Crystal	Case	Functional	Remark	Result
hydroxylated monoclinic HfO₂(001), with 7.6 bridging OH per nm², after replacing 5.7 OH per nm² by Cl	reaction OH(surface) + HCl(g) → Cl(surface) + H2O(g), 1.05 nm² cell	r2SCAN+rVV10	not checked against measurements	mean ΔE_rxn from zero up to this coverage 0.08 eV; avg. reaction energy, initial coverage 3.8 nm⁻², final coverage as stated 0.20 eV
initially bare Cu(110), after adsorbing 1.4 Br per nm²	reaction HBr(g) → Br(surface) + 1/2 H2(g), 0.72 nm² cell	rev-vdW-DF2//r2SCAN+rVV10	r2SCAN+rVV10 missed its lab check	mean ΔE_rxn from zero up to this coverage -1.56 eV
Si(110) with a full top-site H termination (one H per top Si atom) after adsorbing 4.8 HF per nm²	reaction HF(g) → HF(surface, split or whole), 1.25 nm² cell	RPBE//r2SCAN+rVV10	r2SCAN+rVV10 missed its lab check on metals; a rebuilt layer, which a real surface needn't reach	mean ΔE_rxn from zero up to this coverage -0.83 eV; avg. reaction energy, initial coverage 3.2 nm⁻², final coverage as stated -1.13 eV
clean Al(110) surface after uptake of 8.9 F atoms/nm²	reaction 1/2 F2(g) → F(surface), 0.90 nm² cell	rev-vdW-DF2//r2SCAN+rVV10	r2SCAN+rVV10 missed its lab check; a rebuilt layer, which a real surface needn't reach	mean ΔE_rxn from zero up to this coverage -4.55 eV; avg. reaction energy, initial coverage 6.7 nm⁻², final coverage as stated -4.52 eV
β-Si3N4(0001) with 6.0 NH2 and 6.0 NH per nm², after replacing 4.0 NH2 per nm² by Br	reaction NH2(surface) + HBr(g) → Br(surface) + NH3(g), 1.50 nm² cell	r2SCAN+rVV10	not checked against measurements	mean ΔE_rxn from zero up to this coverage -0.36 eV; avg. reaction energy, initial coverage 2.0 nm⁻², final coverage as stated -0.28 eV
initially bare AlN(10-10) after substitution of 4.3 N per nm², each by 3 Cl	reaction N(surface) + 3/2 Cl2(g) → 3 Cl(surface) + 1/2 N2(g), 0.93 nm² cell	rev-vdW-DF2//r2SCAN+rVV10	not checked against measurements; a rebuilt layer, which a real surface needn't reach	mean ΔE_rxn from zero up to this coverage -5.16 eV
OH-terminated a-Al₂O₃ (rearranged) after substitution of Cl for 3.6 OH per nm²	reaction OH(surface) + HCl(g) → Cl(surface) + H2O(g), 1.11 nm² cell	r2SCAN+rVV10	not checked against measurements; a rebuilt layer, which a real surface needn't reach; one patch of a glass that a learned potential made	mean ΔE_rxn from zero up to this coverage -0.11 eV; avg. reaction energy, initial coverage 1.8 nm⁻², final coverage as stated 0.01 eV